formula	symmetry	method	result
Mg3AuAl3Ge2	P-62m	DFT-r2SCAN	electron occupation of the 4p subshell per germanium atom 3.8; occupied Ge 4p band centre relative to E_F -3.43 eV
Ti2TaRh5	Pbam	DFT-r2SCAN	ratio of absorption cross-section to particle volume for a small sphere suspended in water at wavelengths of 400 to 700 nm 8.2 μm²/μm³; ratio of absorption cross-section to particle volume for a small sphere suspended in water at wavelengths of 700 to 1350 nm 3.5 μm²/μm³